Simulation summary

1. KAgO₂ in Pmmm, orthorhombic, -3% biaxial strain in the (001) plane, other dimensions held: PBEsol+D3 calculated smallest direct gap 1.373 eV